Task: estimate the r²SCAN result for ZnPtRuTi (F-43m).
Answer: theoretical band gap Eg 0.0 eV

Q: What does evGW0@r2SCAN give for MoF6 (Pnma) (+1.5% uniaxial strain along [001], other dimensions held)?
A: The theoretical band gap Eg is 8.2 eV.

Q: What does LDA give for PtHfCa4O8 (P2/m) (-4.5% biaxial strain in the (010) plane)?
A: The theoretical band gap Eg is 0.8 eV.

Q: What does SG4 give for La2AgGa (Fm-3m) (on the lattice of La2AgSi)?
A: The theoretical band gap Eg is 0.0 eV.

Q: What does HSE06+D3(BJ) give for Ge2SnSSe5 (Cm) (on the lattice of Hf2SnSSe5)?
A: The theoretical band gap Eg is 0.9 eV.

In the lab, unstrained MoO3 (α) shows a band gap of 3.0 eV (approximate, reported values vary from 2.7 to 3.2 eV).
Q: What does r²SCAN give for MoO3-II (P2_1/m) (-3% uniaxial strain along [100])?
A: The theoretical band gap Eg is 1.6 eV.

Q: What does LDA give for InRb2H5 (P4/mmm)?
A: The theoretical band gap Eg is 1.0 eV.

Q: What does HSE06+D3 give for GeH2ClI (Pna2_1) (at 4 GPa)?
A: The theoretical band gap Eg is 4.3 eV.